First-principles data

## an O vacancy near the interface of amorphous HfO2 on amorphous In3GaZn2O8, 2.0 Å into the amorphous HfO2 from interface 1, at a site bonded to 2 Hf + 1 Zn
HISS results
remark: one site in one model; shallow levels aren't counted; a lower structure may be missing
lowest-formation-energy charge state across the whole amorphous In3GaZn2O8 band gap: 2 e